DFT results

We ran r²SCAN on tetragonal ZrNiPt2 (I4/mmm, no. 139) and found that its Vzz(Zr) is -5.60 ×10²¹ V/m², its asymmetry parameter η of the Zr EFG tensor is 0.00, its abs(CQ) for Zr is 23.8 MHz, its highest nuclear quadrupole resonance frequency of zirconium is 7.15 MHz, its Vzz(Ni) is -6.23 ×10²¹ V/m² and its asymmetry parameter η of the Ni EFG tensor is 0.00. When BiPdSbO6 (P-31c) is calculated with r²SCAN, the Vzz(Bi) is -12.7 ×10²¹ V/m², the asymmetry parameter η of the Bi EFG tensor is 0.00, the abs(CQ) for Bi is 129 MHz, the highest nuclear quadrupole resonance frequency of bismuth is 21.5 MHz, the Vzz(Sb) is 5.75 ×10²¹ V/m² and the asymmetry parameter η of the Sb EFG tensor is 0.00. We ran r²SCAN on orthorhombic SrRhCu (Imma, no. 74) and found that its Vzz(Cu) is -5.99 ×10²¹ V/m², its asymmetry parameter η of the Cu EFG tensor is 0.52, its abs(CQ) for Cu is 31.8 MHz and its highest nuclear quadrupole resonance frequency of copper is 16.6 MHz. When triclinic C16H12ClFO3S (P-1, no. 2) is calculated with r2SCAN+rVV10, the Vzz(S) is 1.22 ×10²¹ V/m², the asymmetry parameter η of the S EFG tensor is 0.28, the abs(CQ) for S is 2.05 MHz, the highest nuclear quadrupole resonance frequency of sulfur is 1.04 MHz, the Vzz(Cl) is 34.9 ×10²¹ V/m² and the asymmetry parameter η of the Cl EFG tensor is 0.09. We ran r2SCAN+rVV10 on cubic Cs2LiCeAt6 (Fm-3m, no. 225) and found that its Vzz(Cs) is 0.00 ×10²¹ V/m², its Vzz(Li) is 0.00 ×10²¹ V/m², its Vzz(Ce) is 0.00 ×10²¹ V/m², its Vzz(At) is 24.2 ×10²¹ V/m² and its asymmetry parameter η of the At EFG tensor is 0.00. We ran r²SCAN on orthorhombic Ag4In3Sn (Pmm2, no. 25) and found that its Vzz(Sn) is 6.33 ×10²¹ V/m² and its asymmetry parameter η of the Sn EFG tensor is 0.21. We ran r²SCAN on tetragonal K2Ac2Zr3O10 (I4/mmm, no. 139) and found that its Vzz(K) is 0.19 ×10²¹ V/m², its asymmetry parameter η of the K EFG tensor is 0.00, its abs(CQ) for K is 0.277 MHz, its highest nuclear quadrupole resonance frequency of potassium is 0.139 MHz, its Vzz(Ac) is 7.55 ×10²¹ V/m² and its asymmetry parameter η of the Ac EFG tensor is 0.00. We ran r²SCAN on monoclinic Ba2Ta6O15(SeO3)2 (C2/m, no. 12) and found that its Vzz(Ba) is 9.72 ×10²¹ V/m², its asymmetry parameter η of the Ba EFG tensor is 0.18, its abs(CQ) for Ba is 55.5 MHz, its highest nuclear quadrupole resonance frequency of barium is 27.9 MHz, its Vzz(Se) is -35.4 ×10²¹ V/m² and its asymmetry parameter η of the Se EFG tensor is 0.02. When cubic Mg3MnIr2 (Fd-3m, no. 227) is calculated with r²SCAN, the Vzz(Mg) is -2.46 ×10²¹ V/m², the asymmetry parameter η of the Mg EFG tensor is 0.47, the abs(CQ) for Mg is 11.8 MHz, the highest nuclear quadrupole resonance frequency of magnesium is 3.42 MHz, the Vzz(Mn) is -3.01 ×10²¹ V/m² and the asymmetry parameter η of the Mn EFG tensor is 0.01. We ran r²SCAN on Ca6Au5As (Immm) and found that its Vzz(As) is -0.42 ×10²¹ V/m², its asymmetry parameter η of the As EFG tensor is 0.45, its abs(CQ) for As is 3.13 MHz and its highest nuclear quadrupole resonance frequency of arsenic is 1.62 MHz. When SrRuO3 (R-3c) is calculated with r²SCAN, the Vzz(Sr) is 2.88 ×10²¹ V/m², the asymmetry parameter η of the Sr EFG tensor is 0.00, the abs(CQ) for Sr is 21.2 MHz, the highest nuclear quadrupole resonance frequency of strontium is 3.54 MHz, the Vzz(Ru) is -0.88 ×10²¹ V/m² and the asymmetry parameter η of the Ru EFG tensor is 0.00. When orthorhombic Ca4Bi6O13 (Amm2, no. 38) is calculated with r²SCAN, the Vzz(Ca) is 1.85 ×10²¹ V/m², the asymmetry parameter η of the Ca EFG tensor is 0.15, the abs(CQ) for Ca is 1.82 MHz and the highest nuclear quadrupole resonance frequency of calcium is 0.389 MHz. When NdCoAsO (P4/nmm) is calculated with r²SCAN, the Vzz(Co) is -3.29 ×10²¹ V/m², the asymmetry parameter η of the Co EFG tensor is 0.00, the abs(CQ) for Co is 33.4 MHz, the highest nuclear quadrupole resonance frequency of cobalt is 7.16 MHz, the Vzz(As) is -0.38 ×10²¹ V/m² and the asymmetry parameter η of the As EFG tensor is 0.00. When hexagonal Ti3Au2In3 (P-62m, no. 189) is calculated with r²SCAN, the Vzz(Ti) is 4.28 ×10²¹ V/m², the asymmetry parameter η of the Ti EFG tensor is 0.47, the abs(CQ) for Ti is 25.6 MHz, the highest nuclear quadrupole resonance frequency of titanium is 5.36 MHz, the Vzz(In) is -10.8 ×10²¹ V/m² and the asymmetry parameter η of the In EFG tensor is 0.41. We ran r2SCAN+rVV10 on monoclinic Sr6NiIr (C2/m, no. 12) and found that its Vzz(Ni) is 0.38 ×10²¹ V/m², its asymmetry parameter η of the Ni EFG tensor is 0.17, its abs(CQ) for Ni is 1.48 MHz and its highest nuclear quadrupole resonance frequency of nickel is 0.745 MHz. When Cs3NaMn2I9 (P-3m1) is calculated with r2SCAN+U+rVV10, the Vzz(Na) is -0.08 ×10²¹ V/m², the asymmetry parameter η of the Na EFG tensor is 0.00, the abs(CQ) for Na is 0.200 MHz, the highest nuclear quadrupole resonance frequency of sodium is 0.100 MHz, the Vzz(Mn) is 0.51 ×10²¹ V/m² and the asymmetry parameter η of the Mn EFG tensor is 0.00. We ran r2SCAN+rVV10 on orthorhombic C4H16Cl6N2Ti (Pnnm, no. 58) and found that its Vzz(N) is 1.54 ×10²¹ V/m², its asymmetry parameter η of the N EFG tensor is 1, its abs(CQ) for N is 0.761 MHz, its highest nuclear quadrupole resonance frequency of nitrogen is 0.760 MHz, its Vzz(Ti) is -0.159 ×10²¹ V/m² and its asymmetry parameter η of the Ti EFG tensor is 0.62. When Tl9YSe6 (I4/m) is calculated with r2SCAN+rVV10, the Vzz(Y) is -3.53 ×10²¹ V/m² and the asymmetry parameter η of the Y EFG tensor is 0.00. We ran r2SCAN+rVV10 on C16H22N8NiO10 (P-1) and found that its Vzz(Ni) is 1.69 ×10²¹ V/m², its asymmetry parameter η of the Ni EFG tensor is 0.36, its abs(CQ) for Ni is 6.61 MHz and its highest nuclear quadrupole resonance frequency of nickel is 3.38 MHz. When trigonal Li2PaBr6 (P-31m, no. 162) is calculated with r2SCAN+rVV10, the Vzz(Li) is 0.00 ×10²¹ V/m², the Vzz(Br) is 3.96 ×10²¹ V/m², the asymmetry parameter η of the Br EFG tensor is 0.32, the abs(CQ) for Br is 29.6 MHz and the highest nuclear quadrupole resonance frequency of bromine is 15.0 MHz. When triclinic C12H19BO3 (P-1, no. 2) is calculated with r2SCAN+rVV10, the Vzz(B) is 3.05 ×10²¹ V/m², the asymmetry parameter η of the B EFG tensor is 0.48, the abs(CQ) for B is 2.99 MHz and the highest nuclear quadrupole resonance frequency of boron is 1.55 MHz. When monoclinic In2Hf3Se6 (C2/m, no. 12) is calculated with r2SCAN+rVV10, the Vzz(In) is -2.86 ×10²¹ V/m², the asymmetry parameter η of the In EFG tensor is 0.07, the abs(CQ) for In is 53.5 MHz and the highest nuclear quadrupole resonance frequency of indium is 8.91 MHz. We ran r²SCAN on CaRuCu (Imma) and found that its Vzz(Ca) is -1.70 ×10²¹ V/m², its asymmetry parameter η of the Ca EFG tensor is 0.27, its abs(CQ) for Ca is 1.68 MHz, its highest nuclear quadrupole resonance frequency of calcium is 0.357 MHz, its Vzz(Ru) is 16.1 ×10²¹ V/m² and its asymmetry parameter η of the Ru EFG tensor is 0.07. We ran r2SCAN+rVV10 on rhombohedral TlHIBr (R3m, no. 160) and found that its Vzz(Tl) is 2.78 ×10²¹ V/m², its asymmetry parameter η of the Tl EFG tensor is 0.00, its Vzz(H) is 0.92 ×10²¹ V/m², its asymmetry parameter η of the H EFG tensor is 0.00, its abs(CQ) for H is 0.064 MHz and its highest nuclear quadrupole resonance frequency of hydrogen is 0.048 MHz.